Calculated properties

1. beta-Si3N4 (P63/m, No. 176), P–C defect pair (P_Si–C_N), charge +1, spin 1/2, on the N site with 3 Si at a mean 1.73 Å, about Cs symmetry, nucleus: P with 3 N at 1.66 Å and 1 C at 1.74 Å, part of the defect, 1.74 Å from the atom with the most spin: PBEsol on HSE06 geometries (remark: the isotropic part lacks core polarization; in a test radical the isotropic part was over 25% off the all-electron value) isotropic hfcc a(³¹P) -68.6 MHz, ³¹P anisotropic hyperfine coupling constant b (A∥ = a + 2b) 5.35 MHz
2. zinc-blende GaP (F-43m, No. 216), interstitial Ga, charge 0, spin 1/2, about Cs symmetry, nucleus: P with 5 Ga at 2.37 to 2.62 Å, 2.43 Å from the atom with the most spin, mean of 2 alike: HSE06 (remark: this charge is never the stable one; the state is in doubt; the isotropic part lacks core polarization) isotropic hfcc a(³¹P) 181 MHz, ³¹P anisotropic hyperfine coupling constant b (A∥ = a + 2b) 8.11 MHz
3. zinc-blende InP, missing In atom, charge -1, spin 1, about C2v symmetry, nucleus: P with 4 In at 2.56 to 2.57 Å, 4.09 Å from the atom with the most spin, mean of 4 alike: DD-PBE0 on HSE06 geometries (remark: a lower, rearranged state exists; the ground state is unsure; the isotropic part lacks core polarization) isotropic hfcc a(³¹P) 13.7 MHz, ³¹P anisotropic hyperfine coupling constant b (A∥ = a + 2b) 8.35 MHz
4. low quartz (SiO2), H–P defect pair (H_i–P_Si), charge -1, spin 1/2, about C1 symmetry, nucleus: P with 1 H at 1.44 Å and 4 O at 1.67 to 1.77 Å, part of the defect and with the most spin: PBEsol on HSE06 geometries (remark: this charge is never the stable one; the isotropic part lacks core polarization; in a test radical the isotropic part was over 25% off the all-electron value) isotropic hfcc a(³¹P) 2414 MHz, ³¹P anisotropic hyperfine coupling constant b (A∥ = a + 2b) 133 MHz